Computed values

We ran SevenNet-0 (machine-learned potential) on Ga4As3Bi in Pmm2, orthorhombic (+0.75% isotropic strain within the (001) plane) and found that its strain energy is 0.529 meV per atom and its mean in-plane normal stress in the tension-positive convention is 0.428 GPa. When In6GaP5As2 in I4mm, tetragonal (+0.8% isotropic strain within the (001) plane) is calculated with r²SCAN, the strain energy is 0.847 meV per atom and the mean in-plane normal stress in the tension-positive convention is 0.790 GPa. When zinc metastannate in C2/m, monoclinic (ε_[001] = +4.5%, uniaxial) is calculated with rigid-ion Morse (force field), the strain energy is 9.319 meV per atom and the uniaxial tensile stress (negative in compression) is 5.643 GPa. We ran PBE+D3(BJ) on AlB3N2P2 in P3m1 (+2.4% biaxial strain in the (0001) plane, other dimensions held) (remark: doubtful) and found that its strain energy is 20.44 meV per atom. We ran MACE-MPA-0 (machine-learned potential) on AuCuSn2 in P-3m1, trigonal (+3% isotropic strain within the (0001) plane) and found that its strain energy is 12.84 meV per atom and its mean in-plane normal stress in the tension-positive convention is 3.103 GPa. We ran DFT-LDA on In3GaAs4 in R3m, rhombohedral (+0.8% isotropic strain within the (0001) plane) and found that its strain energy is 1.296 meV per atom and its mean in-plane normal stress in the tension-positive convention is 1.009 GPa. We ran GGA-PBE on MgZnO2 in Pmn2_1, orthorhombic (+0.8% isotropic strain within the (001) plane) and found that its strain energy is 0.959 meV per atom and its mean in-plane normal stress in the tension-positive convention is 1.574 GPa. When zinc-blende ZnS in F-43m (+1.5% biaxial strain in the (001) plane) is calculated with Stillinger-Weber (force field), the strain energy is 2.263 meV per atom and the mean in-plane normal stress in the tension-positive convention is 1.220 GPa. We ran CHGNet 0.3.0 (machine-learned potential) on HfTaTi2O8 in Pmmm (+1% biaxial strain in the (001) plane) and found that its strain energy is 3.262 meV per atom and its mean in-plane normal stress in the tension-positive convention is 4.333 GPa. When CaGaGeH in P3m1, trigonal (+2% biaxial strain parallel to (0001), zero out-of-plane strain) is calculated with DFT-LDA, the strain energy is 8.012 meV per atom and the mean in-plane normal stress in the tension-positive convention is 3.706 GPa. When NbMoRuCo in Pmmm, orthorhombic (+2.4% biaxial strain parallel to (001), zero out-of-plane strain) is calculated with GGA-PBE (remark: doubtful), the strain energy is 24.94 meV per atom. We ran SevenNet-l3i5 (machine-learned potential) on CuInC2O6 in R-3, rhombohedral (+2.25% isotropic strain within the (0001) plane) and found that its strain energy is 6.492 meV per atom and its mean in-plane normal stress in the tension-positive convention is 4.232 GPa. We ran GGA-PBE on MnCoPdNi in Pmm2, orthorhombic (-3% biaxial strain parallel to (001), zero out-of-plane strain) (remark: doubtful) and found that its strain energy is 32.65 meV per atom. When Cd2Zn3S3Te2 in R3m (+0.5% biaxial strain in the (11-20) plane) is calculated with CHGNet 0.3.0+D3(BJ) (machine-learned potential), the strain energy is 0.127 meV per atom and the mean in-plane normal stress in the tension-positive convention is 0.200 GPa. When ScYO3 in R3c, rhombohedral (under uniaxial strain of -2.25% in the [0001] direction, other dimensions fixed) is calculated with PET-MAD-S 1.6 (machine-learned potential), the strain energy is 3.941 meV per atom and the uniaxial tensile stress (negative in compression) is -4.450 GPa. We ran SevenNet-0 (machine-learned potential) on Ga2AlP3 in Cc (+1.5% uniaxial strain along [001]) and found that its strain energy is 1.215 meV per atom and its uniaxial tensile stress (negative in compression) is 1.266 GPa. We ran DFT-LDA on In6P5As in C222 (-0.8% biaxial strain in the (001) plane) and found that its strain energy is 0.937 meV per atom and its mean in-plane normal stress in the tension-positive convention is -0.746 GPa. We ran r²SCAN on an isolated sheet of tungsten disulphide (both in-plane lattice constants changed by +1%) and found that its strain energy is 3.135 meV per atom and its mean in-plane 2D stress (positive = tensile) is 1.849 N/m. When WTiO4 in Cmmm, orthorhombic (+1% isotropic strain within the (010) plane) is calculated with r²SCAN (remark: doubtful), the strain energy is 4.329 meV per atom. When orthorhombic perovskite strontium zirconium oxide in Pnma, orthorhombic (ε_[010] = +0.75%, uniaxial) is calculated with PET-OMat-S+D3(BJ) (machine-learned potential), the strain energy is 0.561 meV per atom and the uniaxial tensile stress (negative in compression) is 1.703 GPa. When Nb2WMoSe8 in Pmm2, orthorhombic (ε_[001] = -2.25%, uniaxial) is calculated with r2SCAN+D3(BJ), the strain energy is 5.671 meV per atom and the uniaxial tensile stress (negative in compression) is -3.725 GPa. When barium dititanate in C2/m, monoclinic (+3% biaxial strain parallel to (001), zero out-of-plane strain) is calculated with SevenNet-0 (machine-learned potential), the strain energy is 22.95 meV per atom and the mean in-plane normal stress in the tension-positive convention is 8.760 GPa. We ran PET-OMat-S (machine-learned potential) on FeNiB2 in Amm2, orthorhombic (ε_[010] = -1.2%, uniaxial) and found that its strain energy is 0.817 meV per atom and its uniaxial tensile stress (negative in compression) is -2.805 GPa. We ran DFT-LDA on 1T-HfSe2 in P-3m1 (+2% biaxial strain in the (0001) plane) and found that its strain energy is 8.618 meV per atom and its mean in-plane normal stress in the tension-positive convention is 2.856 GPa.